According to LDA, Al substituting for Sn (site 1 of 4) in Sn2SSe3 in P3m1 (1 in 12) (remark: doubtful: it includes the strain energy of another functional's geometry) has a substitutional energy of -0.66 eV.